| Formula | Space group | Functional | Bulk modulus [GPa] |
|---|---|---|---|
| trigonal Hg3 Mg1 Se3 Te1 | P3m1, trigonal | GGA-PBEsol | 47 |
| trigonal As2 Cs1 K1 Zn2 | P-3m1, trigonal | GGA-PBEsol | 34 |
| orthorhombic In1 Ni3 Sn2 | Cmcm, orthorhombic | PET-OMat-S (machine-learned potential) | 105 |
| tetragonal At6 K2 Te1 | I4/m, tetragonal | PET-MAD-S 1.6 (machine-learned potential) | 9 |